Computed values

## CFeY2Zn (No. 123), +3.6% [110] uniaxial strain, lateral dimensions fixed
DFT (PBEsol) results
min. optical phonon freq. at Γ (imag. as negative): 42.45 cm^-1

## ClLiO2 (No. 63), pressure: 2 GPa
rev-vdW-DF2 results
remark: doubtful: the differences between the cells may be largely numerical noise or rounding
min. optical phonon freq. at Γ (imag. as negative): 48.36 cm^-1